Computed values

compound	symmetry	case	method	cleavage energy E_cl [J/m2]
trigonal SbSeCl	#156	2D form, 2 layers	r2SCAN+D3(BJ)	0.3